Calculated properties

ScFe4Sn6 [I-42m] by DFT-r2SCAN => calculated band gap 0.0 eV